Computed values

## Ba6Ni25S27 (Pm-3m)
r2SCAN results
second-order elastic constant C44: 16.6 GPa

## Hf2Fe2Si2C (C2/m)
r2SCAN results
second-order elastic constant C46: -1.6 GPa

## La3Ni7Ru2 (R-3m)
r2SCAN results
second-order elastic constant C12: 116 GPa
second-order elastic constant C13: 85.4 GPa
second-order elastic constant C44: 46.5 GPa
second-order elastic constant C14: 2.1 GPa

## Nb4AuC3 (P63/mmc)
r2SCAN results
second-order elastic constant C44: 73.9 GPa